the reaction Si3H8* → SiH3SiH2* + SiH3* on Ni/Si-terminated NiSi(111) by RPBE//rev-vdW-DF2 (remark: not checked against measurements) → ΔE<sub>r</sub> (each adsorbed species calculated separately) -1.39 eV
InGaZnO<sub>4</sub> in the amorphous state, Zn atom (bonded to 3 O; to 5 O without the defect; 2.45 Å from the defect) at an O vacancy (charge +2; the missing O was bonded to 1 In and 3 Zn; nearest metals Zn at 2.2 Å, In at 2.2 Å, Zn at 2.4 Å, Zn at 2.5 Å and Zn at 3.3 Å) by HSE06 on r2SCAN geometries (remark: such values missed their lab check; a learned potential made the glass) → C_Q(⁶⁷Zn) 52.7 MHz
amorphous WO3 with 4.1 OH per nm² (a model of tungsten's native oxide), reaction [C4H10O3P]* + Ru(tmm)(CO)3 → [C4H10O3P]Ru(tmm)(CO)2* + CO (Ru(tmm)(CO)3 = tricarbonyl(trimethylenemethane)ruthenium) at a full inhibitor layer of butylphosphonic acid (bound by BuPO3H2 + OH* → PC4H10O3* + H2O; 1.4 per nm²), less one molecule per cell,, 1.46 nm² cell by r2SCAN+rVV10 (remark: an unconfirmed saddle; one patch of a glass that a learned potential made) → net Bader charge of the reacting O atom at the TS -1.52 e, net Bader charge of the reacting Ru atom at the TS 0.88 e, net Bader charge of the reacting C atom at the TS 1.11 e
Ni<sub>2</sub>SnP (space group Pnma, orthorhombic), structure optimized with r2SCAN, axes chosen so that a > c > b by LAK + Boltzmann transport with a constant relaxation time (remark: the same calculation in r2SCAN missed its lab check on Hall coefficients for a constant mean free path; so anisotropic that a polycrystal's value can lie far from the mean) → ordinary low-field Hall coefficient R<sub>H</sub> for B ∥ a at 295 K (negative for electrons) 3.27 ×10⁻¹⁰ m³/C, low-field ordinary Hall constant at 295 K for a field applied along the b direction (positive if hole-like) 0.396 ×10⁻¹⁰ m³/C, R<sub>H</sub> (ordinary, B → 0, B ∥ c, T = 295 K, negative if electron-like) 2.47 ×10⁻¹⁰ m³/C, ordinary R<sub>H</sub> at 295 K (low-field limit, directional average, negative if electron-like) 2.05 ×10⁻¹⁰ m³/C
otherwise H-covered Si0.75Ge0.25(001)-2×1, reaction Cl* + H* → HCl(g) (recombinative desorption) at neighbouring atoms of two dimers in one row (Si-Cl and Si-H), 2.41 nm² cell by r2SCAN+rVV10 (remark: this method missed its lab check on barriers; a lower path may exist; one random arrangement of the alloy; the saddle may be that of another motion) → activation energy 3.21 eV, reverse barrier from the adsorbed products 0.05 eV, effective energy barrier including the desorption step (largest climb from any state to any later state) 3.21 eV
gaseous Si(NH2)(OMe)3⁺, doublet, cation of: aminotrimethoxysilane by ωB97X-D3(BJ) → Si Hirshfeld charge 0.62 e, q<sub>Hirshfeld</sub>(NH2 ligand) 0.44 e, lowest Hirshfeld group charge among the methoxy ligands -0.03 e, highest Hirshfeld charge on a methoxy ligand -0.01 e, unpaired spin population on silicon from Hirshfeld analysis 0.03, net spin population on the amido moiety in the Hirshfeld scheme 0.85
antipolar Pbca phase of HfO<sub>2</sub>, in-plane lattice fixed to the polar phase's (111) plane at -3% biaxial strain, most stable orientation of this phase by DFT-LDA (remark: not checked against measurements) → smallest pseudocubic lattice constant 4.902 Å, intermediate pseudocubic lattice parameter 4.948 Å, maximum pseudocubic lattice parameter 5.117 Å
gaseous SeH(NMe2), name: (dimethylamido)hydridoselenium by ωB97M-V//ωB97X-D3(BJ) → N(2p) character of the hole left by vertical ionisation 68 %, H(1s) character of the hole left by vertical ionisation 22 %, RMS radius of the orbital vacated by vertical ionization 1.5 Å
gas-phase reaction ZrF4 + H2O → ZrF3(OH) + HF by transition-state theory on PBE0-D3(BJ) (remark: not checked against measurements; the saddle lies below the separated products; the barrier from the reactants' complex may be much higher) → log10 of the pseudo-first-order rate constant in s⁻¹ at 100 Pa of co-reactant and 200 °C 2.5, log10 of the pseudo-first-order rate constant in s⁻¹ at 100 Pa of co-reactant and 300 °C 2.6, log10 of the pseudo-first-order rate constant in s⁻¹ at 100 Pa of co-reactant and 400 °C 2.7
SnO<sub>2</sub>(110) (rutile, initially clean) + 1.6 HCl(ads) per nm², lateral cell area of 1.29 nm² by r2SCAN+rVV10 (remark: from a provisional projection; sensitive to the slab's thickness) → mean H-O ICOHP for added H bonded to 1 O -9.12 eV, mean ICOBI per H–O bond, added H with 1 O neighbors 0.76
SiO<sub>2</sub> in the amorphous state, one Cl2 molecule by r2SCAN on r2SCAN+rVV10 geometries (remark: not checked against measurements; a learned potential made the glass) → ΔE<sub>sol</sub> (free gas → lowest-energy site, negative if exothermic, median over 5 cells) -0.20 eV
gaseous Ti(NMe2), name: (dimethylamido)titanium by B2GP-PLYP-D3(BJ)//ωB97X-D3(BJ) (remark: the doublet is spin-contaminated, so the true gap may differ much; a ground state's spin is unsure) → doublet–quartet electronic energy gap (E<sub>D</sub> − E<sub>Q</sub>) 0.33 eV
monoclinic arsenic(III) selenide (space group P2<sub>1</sub>/c, monoclinic), tin-for-arsenic substitution, Wyckoff 4e, CN = 3 (Se), ⟨d⟩ = 2.42 Å, best-case growth for incorporation, μ − μ(element) = -0.87 eV for Sn and 0 eV for As by r2SCAN+rVV10 with HSE06 band edges (remark: not checked against measurements) → E<sub>form</sub> at the VBM (q = +1) 0.33 eV, E<sub>form</sub> at the VBM (q = 0) 0.95 eV, E<sub>form</sub> at the VBM (q = -1) 1.77 eV, midgap formation energy 0.77 eV
wurtzite-structure (B4) CoO(0001) with 5.7 bridging OH per nm², standing in for the native oxide of cobalt, reaction Ru(tmm)(CO)3 → C7H5O3Ru* + H* (by C-H scission, and then H2O leaves to the gas; Ru(tmm)(CO)3 = tricarbonyl(trimethylenemethane)ruthenium) at a full inhibitor layer of acetic acid (bound by AcOH + OH* → C2H3O2* + H2O; 5.7 per nm²), less one molecule per cell,, lateral cell area: 1.40 nm² by optB88-vdW//r2SCAN+rVV10 (remark: not checked against measurements; this method nearly closes the oxide's gap) → reaction energy to the adsorbed products, relative to the separated reactants 0.15 eV, reaction energy from the separated reactants to the separated products 0.90 eV
reaction Ru(acac)2(CO)2(g) + SiH3CH3(g) → RuSi(s) + 7/5 CH2CCCCH2(g) + 6 CO(g) + 36/5 H2(g), acac: acetylacetonate by ωB97M(2) with measured sublimation enthalpies and rev-vdW-DF2's formation energy of the solid (remark: the same calculation in ωB97M-V missed its lab check) → heat of reaction at 298 K (ΔH) 10.92 eV
amorphous In-Ga-Zn oxide (In:Ga:Zn = 1:3:2), 36 Ga atoms, defect-free, quenched sample 3 by r2SCAN meta-GGA (remark: not checked against measurements; a learned potential made the glass) → initial-state σ(ΔE<sub>B</sub>) of Ga 1s across atoms 0.24 eV, minimum minus mean Ga 1s binding energy in the initial-state approximation -0.53 eV, most positive initial-state Ga 1s chemical shift from the average binding energy of these gallium atoms 0.44 eV